According to HSE06 hybrid DFT, tetragonal copper cadmium germanium selenide has a calculated widest band gap in the vicinity of the Fermi level of 0.850 eV and a calculated gap between the highest occupied and lowest unoccupied levels of 0.850 eV. Experimentally, it has a band gap of 1.29 eV (stannite, 300 K, indirect). According to MS1, the (1 1 0) surface plane of magnesium pyrovanadate (Mg2V2O7) (C2/m) (10.1 Å slab) has an EA of 4.29 eV. At the SG4 level, neutral interstitial Sn (Sn_i) in Au2CuSn4 (C2/m) (relative to the pure elements, supercell of 28 atoms) (remark: doubtful: it includes the strain energy of another functional's geometry) shows a defect formation energy of 1.09 eV. At the LDA+U+SOC level, FrCsMn2Br6 (P-6m2) (remark: not the ground state) shows a largest local magnetic moment (spin contribution) of 4.568 μB and a largest single-atom μ_orb (magnitude) of 0.008 μB. At the r2SCAN meta-GGA level, Y3Ir2NiAl3 (P-62m) shows a volume of 18.6 Å3/atom. According to HISS, the (100) surface of In4GaP2As3 (C2) (4.7 Å film) (remark: doubtful) has a vacuum work function of 4.36 eV. According to BEEF-vdW, Hf2NbGa (P4/mmm) (remark: doubtful: it includes the strain energy of another functional's geometry) has an E_f of -0.23 eV atom⁻¹. According to PET-OMat-S (machine-learned potential), Cu2SiSe4 (I-42m) has a compression modulus of 36 GPa. At the HISS level, Fe3Ni (0001) (R-3m) (4.8 Å slab) (remark: doubtful: it includes the strain energy of another functional's geometry) shows an E_surf of 2.05 J m-2. According to SOGGA, Au2Al (Pnma) has an electronic density of states near the Fermi level (within about 0.4 eV) of 0.226 states/eV per atom. According to SCAN+rVV10, Cl substituting for F (ClF) in CsHF (C2/m) (1 in every 8 substituted) (remark: doubtful: it includes the strain energy of another functional's geometry) has a substitution energy E_sub of 1.60 eV. At the PET-OMAD-S (machine-learned potential) level, NbV2Ru6Zn3 (Immm) shows a Hill shear modulus of 92.89 GPa, an isotropic Young's modulus in the Voigt–Reuss–Hill (VRH) scheme of 245.7 GPa, a highest phonon frequency at q = 0 for the cell used in the calculation of 265.6 cm-1, a mixing energy relative to NbRu2Zn and VRu2Zn in the Fm-3m structure of 3.836 meV per atom, a VRH Poisson's ratio of 0.322 and a polycrystalline longitudinal sound velocity of 5.874 km s⁻¹. According to r2SCAN meta-GGA, AuAg8 (1 0 0) (I4/mmm) (17.2 Å slab) has an E_surf of 1.09 J m-2. According to r2SCAN meta-GGA, Ni3Fe2Co (P1) has a volume of 11.0 Å3/atom. At the DFT (PBEsol) level, Al substituting for Si (AlSi) in TaIrSi (Pnma) (1 in every 8 substituted) shows an electronic density of states near the Fermi level (within about 0.4 eV) of 0.371 states/eV per atom. According to HSE06 hybrid DFT, In5PAs4 (Imm2) has a lattice parameter a of 4.287 Å, a lattice constant b of 21.44 Å, a c lattice constant of 6.057 Å, a density ρ of 5.397 g/cm^3, a nearest-neighbor distance averaged over all atoms of 2.608 Å and a shortest nearest-neighbor distance of 2.564 Å.